Simulation summary

We ran DFT (r2SCAN) on tetragonal calcium cobalt iridium germanide Ca2CoIr3Ge4 [#115] and found that its volume per atom is 17.6 Å³ per atom.

When trigonal barium magnesium rhenium oxide Ba3MgRe2O9 [#164] is calculated with DFT (r2SCAN), the Weiss temperature θW is -379 K.